compound	symmetry	theory	result	observed
LaCo2As3	Pbcm	r2SCAN+rVV10	formation energy from the elements -0.67 eV/atom	-
AlPO4	P-4n2	r2SCAN+rVV10	G 20 GPa; Young's modulus (Y) 46 GPa	AlPO4 (berlinite, P3121): shear modulus 33 GPa (single crystal, 298 K, isotropic average)
ordered Mg₀.₅Cd₀.₅Se	Pna2₁	HSE06	computed direct band gap 2.64 eV	-
monoclinic YNiO₃	-	r2SCAN+U	magnetic moment 0.20 μB/atom	-